Calculated properties

ordered PtSe1.2Te0.8 [P3m1, No. 156], 1.5 GPa
functional: HSE06+D3(BJ)
volume: 20.2 Å³/atom

CdI2-type SiS2, +1% [11-20] uniaxial strain
functional: PET-OMat-S+D3(BJ) (machine-learned potential)
lowest optical phonon at the zone centre (negative if imaginary): 227.6 cm⁻¹